{"formula": "reaction Al(C₂H₅)₃* → Al(C₂H₅)₂* + C₂H₅* on Al-terminated RuAl(100) precovered with 7.4 CO per nm²", "case": "lateral cell area: 1.07 nm²", "xc": "harmonic transition-state theory on optB88-vdW//rev-vdW-DF2", "remark": "the same calculation in rev-vdW-DF2 missed its lab check on clean surfaces' barriers; the layer rearranges into a lower form than its reference; the barrier may be too high, as the path starts above the reactants' lowest state; the surface itself rearranges; the layer rearranges into a higher form than its reference, and a lower one may exist; an earlier saddle may be higher; may be too fast, as any rise to the separated fragments isn't counted", "log10 k_f(200 °C) in s⁻¹": 3.6, "log10 k_f(300 °C) in s⁻¹": 5.1, "log10 k_f(400 °C) in s⁻¹": 6.2}
{"formula": "bromellite (beryllium oxide)", "case": "F incorporated on the O sublattice, net spin moment: 1 μB for charge -2, 0 μB for charge -3, metastable defect configuration for charge -2", "xc": "HSE06 + one-dimensional multiphonon theory", "remark": "it has rearranged away from the named sites; one charge is never the lowest (negative U); one vibration describes it poorly; the repulsion is overstated; depends on where the coupling is taken; such values missed their lab check badly, and real capture can be far faster", "direct multiphonon electron capture cross-section at 300 K, charge state -2 [cm²]": 8e-22, "direct multiphonon electron capture cross-section at 150 K, charge state -2 [cm²]": 3.1e-24, "direct multiphonon electron capture cross-section at 450 K, charge state -2 [cm²]": 1.4e-20, "electron capture coefficient C_n at 300 K by direct multiphonon capture, initial charge state -2 [cm³/s]": 1.2e-14, "activation energy of the electron capture cross-section near 300 K, charge state -2 [eV]": 0.19}
{"formula": "orthorhombic (Pca2_1) Hf₀.₅Zr₀.₅O₂(001) ferroelectric capacitor with Zr(0001) electrodes at zero bias", "case": "8-cation-layer ordered-alloy film, hcp Zr coherently strained to it, single domain, atomically abrupt interfaces, cubic fluorite as the polarization reference", "xc": "LDA on r2SCAN+rVV10 geometries", "remark": "the same calculation in r2SCAN+rVV10 missed its lab check; the electrode is strained by up to 6.6%; an electrode reconstructed; includes any change in the interface's bonding", "change in electron Schottky barrier height on polarization reversal (P away from minus toward the electrode) [eV]": -0.59}
{"formula": "glassy Si₄O₅N₂", "case": "reaction Si-N + HCl → Si-Cl + H-N of one molecule with one Si-N bond, for one 1.84 Å bond chosen to give a low-energy product, with 3 O plus 1 N around the Si under attack and 3 Si around the leaving N, at 110° and 142° to the bond", "xc": "transition-state theory on r2SCAN+rVV10", "remark": "not checked against measurements; a learned potential made the glass; no tunnelling or back reaction", "log₁₀ A (pre-exponential factor A in s⁻¹, with zero-point correction, 900 °C)": 13.3}
{"formula": "gaseous Rh(NMe2)2", "case": "name: bis(dimethylamido)rhodium", "xc": "G0W0@ωB97X-D3(BJ)//ωB97X-D3(BJ)", "remark": "not checked against measurements", "vertical ionization energy from occupied level 7 (counted from the HOMO, degenerate levels as one) [eV]": 8.4, "vertical ionization energy from occupied level 8 (counted from the HOMO, degenerate levels as one) [eV]": 8.7, "vertical ionization energy from occupied level 9 (counted from the HOMO, degenerate levels as one) [eV]": 9.4, "vertical ionization energy from occupied level 10 (counted from the HOMO, degenerate levels as one) [eV]": 10.9, "vertical ionization energy from occupied level 11 (counted from the HOMO, degenerate levels as one) [eV]": 12.6, "vertical ionization energy from occupied level 12 (counted from the HOMO, degenerate levels as one) [eV]": 12.9}
{"formula": "Ga on Si's site near the interface of Si3N4 on the polar faces of Al0.25Ga0.75N", "case": "4.0 Å into the amorphous Si3N4 from interface 1, the metal face, (0001), of Al0.25Ga0.75N against Si3N4, at a site bonded to 4 N", "xc": "TASK", "remark": "one site in one model; one charge is only metastable; the glass itself may hold the carrier; the same calculation in HSE06 missed its lab check", "trap energy E_T − E_V for the 0/-1 transition, with respect to the Al₀.₂₅Ga₀.₇₅N valence band [eV]": 0.55}
{"formula": "amorphous ternary oxide containing indium and zinc in a mole ratio of 5 to 1", "case": "O atom (neighbours In at 2.10 Å (which has 5 O), In at 2.14 Å (5 O), In at 2.19 Å (5 O); 3.18 Å from the defect) at an O vacancy (charge +2; the missing O was bonded to 3 In; nearest metals In at 2.3 Å, In at 2.5 Å, In at 3.2 Å, In at 3.6 Å and In at 3.7 Å), smeared by 1 eV, energy axis anchored to the peak position measured for ZnO", "xc": "LAK with a full core hole on r2SCAN geometries", "remark": "not checked against measurements; a learned potential made the glass; includes a lasting rearrangement of the glass", "σ_peak (O K-edge, peak 7 of 7) [Mb]": 0.41}
{"formula": "Sn-O bond-breaking reaction in aqueous etching of Sn silicate by the F⁻ ion (cluster model Sn(OH)₃-OSi(OH)₃)", "case": "3 added explicit waters, c(etchant) = 1 mol/L, via initial addition of the new group to the metal", "xc": "LC-ωPBE-D3(BJ)/SMD//B3LYP-D4", "remark": "this method missed its lab check; includes the metal's uptake of water; the metal may hold too few waters; forms with a further bridge, which can be much lower, were left out", "G(product complex) − G(separated reactants) at 25 °C [kJ mol⁻¹]": -47.6}
{"formula": "bare (111)-oriented rhodium surface", "case": "C atom (bonded to 3 C, and to Rh of the surface) of intact adsorbed Pt(MeCp)Me3, coverage 1.01 × 10¹⁴ cm⁻²", "xc": "r2SCAN+rVV10", "remark": "partly dissociated, with a bond stretched by over 18%", "d_min(C–C) [Å]": 1.50, "max. C-C bond distance [Å]": 1.52, "bond length between adsorbate C and surface Rh [Å]": 2.12, "height along the surface normal, measured from the adsorbate-free slab's topmost heavy atom [Å]": 2.2}
{"formula": "amorphous ternary oxide containing indium and gallium in a mole ratio of 3 to 1", "case": "O atom (of a hydroxyl; neighbours Ga at 1.97 Å (which has 4 O), In at 2.34 Å (5 O), In at 2.64 Å (6 O); H at 0.986 Å; 0.99 Å from the defect) at an O vacancy holding two H (charge +2; as one H on metal and a hydroxyl; the missing O was bonded to 2 In and 2 Ga; nearest metals Ga at 1.8 Å, In at 2.4 Å, Ga at 2.4 Å, In at 2.4 Å and Ga at 3.4 Å)", "xc": "LAK on r2SCAN geometries", "remark": "such values missed their lab check; a learned potential made the glass; the sign means little, as η is near 1", "C_Q(¹⁷O) [MHz]": -5.31, "asymmetry parameter η of the electric field gradient tensor": 0.90}
{"formula": "gas-phase oxidative addition Rh(C2H4)2(acac) + N2H4 → Rh(C2H4)2(acac)(NH2)2", "case": "acac: acetylacetonate", "xc": "ωB97X-D3(BJ)", "remark": "spin-contaminated", "entropy change from separated reactants to the transition state on the singlet potential energy surface at 298 K and 1 bar [J/(mol K)]": -164.5, "vibrational zero-point component of Δ‡H on the singlet PES referenced to the separated reactants [kJ mol⁻¹]": -4.7}
{"formula": "free-standing graphene with a divacancy and a single Se atom", "xc": "rev-vdW-DF2 on r2SCAN+rVV10 geometries", "remark": "r2SCAN+rVV10 missed the one such barrier measured; bonds of the sheet break open; partly strain, at r2SCAN+rVV10's lattice constant", "energy of the penetration transition state with respect to the isolated atom [eV]": -4.25}
{"formula": "the reaction HCOOH* → HCOO* + H* on Ru(0001) precovered with 1.3 dmpd per nm²", "case": "1.59 nm² cell, dmpd: 2,4-dimethylpentadienyl", "xc": "harmonic transition-state theory on RPBE//rev-vdW-DF2", "remark": "any barrier to entering the layer is left out", "log10 γ (reaction probability per gas-phase collision with the surface, no blocking by the layer, 300 °C)": -3.9}
{"formula": "interstitial O near the interfaces of the HfO₂/SiO₂ stack on Si(110)", "case": "0.4 Å into the Si from interface 1, the upper (110) face of Si against SiO₂, bonded to 2 Si at charge 0, bonded to 2 Si at charge -2", "xc": "HSE06", "remark": "one site in one model; one charge is only metastable; its depth differs with its charge; this method missed its lab check", "ε(0/-2) − E_VBM, Si [eV]": 1.91, "thermodynamic transition level (0/-2), energy below the conduction band minimum of Si [eV]": -0.78, "E(0/-2) − E_V, with E_V of amorphous SiO₂ [eV]": 5.44, "energy from the 0/-2 transition level up to the amorphous SiO₂ CBM [eV]": 2.03, "E(0/-2) − E_V, with E_V of amorphous HfO₂ [eV]": 4.76, "energy from the 0/-2 transition level up to the amorphous HfO₂ CBM [eV]": 0.79}
{"formula": "c-boron nitride", "case": "Cu incorporated on the B sublattice, defect charge -1, spin moment 1 μ_B, phonon-electron scattering not included", "xc": "r2SCAN + T-matrix and Boltzmann transport", "remark": "this method missed its lab check on dopants that give free carriers; the defect's scattering is probably a little low; leaves out scattering by the defect's spin or reorientation; rough, as its electronic state depends on the k-points; the force constants are rough", "threshold defect concentration (10% decrease in lattice thermal conductivity κ_lat, 300 K) [per cm³]": 2.4e+18, "threshold defect concentration (50% decrease in lattice thermal conductivity κ_lat, 300 K) [per cm³]": 3.8e+19}
{"formula": "Y:Hf₀.₅Zr₀.₅O₂ in the antipolar Pbca phase, 12.5 cation% Y, with compensating V_O on 3.12% of O sites", "case": "film constrained in plane to the (111) net of the polar phase, biaxially strained by -2%, own lowest-energy orientation, alloy modeled by one Hf₁₄Zr₁₄Y₄O₆₂ SQS", "xc": "LDA", "remark": "not checked against measurements", "energy relative to the polar o-phase (Pca2_1) film [meV per formula unit]": 5.8}